Simulation summary

W(NtBu)2(NMe2)2 adsorbed on Ru(0001), with a full layer of H in fcc hollows (coverage 0.63 per nm², intact) was studied in r2SCAN+rVV10 (remark: not checked against measurements), where its energy of adsorption, negative when adsorption is favorable equals -1.01 eV. A V_O-Hᵢ pair in sinoite (disilicon dinitride oxide) (most stable geometry for each charge state) was studied in HSE06 hybrid DFT (remark: not checked against measurements), where its relaxation volume in charge state -2 with the Fermi level at the valence band maximum equals 0.7 Å3 and its charge-state -2 relaxation volume, Fermi level pinned to the conduction band edge equals -17.9 Å3. Within r2SCAN+rVV10, the band of the wag of NH2 bonded to Hf and Si (the 2nd highest in wavenumber of 3 such; one mode per cell) at the reacting site before the step N-HfCl3* + NH3 → N-HfCl2(NH2)* + HCl (earlier: HfCl4 binds at N-H and loses Cl as HCl) on β-Si₃N₄(0001) (NH₂: 6.0 nm⁻², NH: 6.0 nm⁻²) (lateral cell size 1.5 nm²) (remark: not checked against measurements) is found to have an infrared intensity I⊥ (per cell, field perpendicular to the surface plane) of 33 km/mol. The band of the antisymmetric Si-C stretch of CH3 bonded to Si (mixed with the rock of CH3 bonded to Si; skeletal bend at Si bonded to two C, N and O; one mode per cell) at the reacting site after the step O-H* + SiMe3(NMe2) → O-SiMe2(NMe2)* + CH4 on amorphous SiO2 with 4.1 OH per nm² (1.5 nm² cell) was studied in r2SCAN+rVV10 (remark: not checked against measurements; one small patch, and a learned potential made the glass; noisy force constants; the product may have lower forms), where its infrared intensity I⊥ (per cell, field perpendicular to the surface plane) equals 0.7 km/mol. Within DD-PBE0, interstitial molecular O₂ in amorphous InGaZnO₄ quenched at 3 K/ps (remark: a learned potential made the glass; not checked against measurements, and a related check on crystals missed) is found to have a standard deviation over sites beside voids of the effective correlation energy U of 0.25 eV. Within DFT-LDA, HfO₂ in the polar orthorhombic Pca2_1 phase ((101) film, biaxial strain ε = -2%, uniform switching, tetragonal pathway) (remark: not checked against measurements) is found to have a transition-state energy for polarization switching, relative to the initial polar state of 82.6 meV per formula unit and a c-axis spontaneous polarization, half the polarization change on switching of 60.9 μC cm⁻². Within HSE06 on r2SCAN geometries, an O atom (neighbours Ga at 1.91 Å (which has 4 O), Ga at 1.94 Å (4 O), Ga at 1.96 Å (4 O); 2.22 Å from the defect) at an O vacancy (charge +1; the missing O was bonded to 3 Ga; nearest metals Ga at 1.6 Å, Ga at 1.8 Å, Ga at 1.9 Å, Ga at 3.3 Å and Zn at 3.5 Å) in amorphous Ga-Zn oxide (Ga:Zn = 2:1) (remark: a learned potential made the glass; it may ionize in a larger cell; this form is never the stable one in HSE06) is found to have a local s spin magnetization inside the PAW sphere of 0.014 electrons and a p contribution to the atom's net spin in its projector augmented-wave (PAW) sphere of 0.045 electrons. Randomly distributed substitutional B on Si sites in nickel monosilicide [Pnma] (24% of Si sites, equivalent to 12.0 per 100 total lattice sites) was studied in r2SCAN on PBEsol geometries (remark: a cell changed shape, which a film might not allow), where its approximate percentage of the projected density of states at EF on Ni atoms equals 82 %, its approximate percentage of the projected density of states at EF on Si atoms equals 13 % and its approximate percentage of the projected density of states at EF on B atoms equals 5 %.